DFT results

| Compound | Symmetry | Method | Mean electron effective mass [electron masses] |
|---|---|---|---|
| CaMoSe4 | No. 88 | TASK | 0.85 |
| Sr2PbO4 | No. 64 | LDA | 0.50 |
| Ca2InPN4 | No. 31 | EV93 | 0.30 |
| Sr3Ca3SnS8 | No. 166 | OFR2 | 0.37 |